Computed values

We ran r²SCAN on a hafnium atom occupying a titanium lattice site in rutile TiO2 (remark: this charge state isn't settled) and found that its QTAIM charge of the Hf atom with the defect in the +2 charge state is 2.73 e.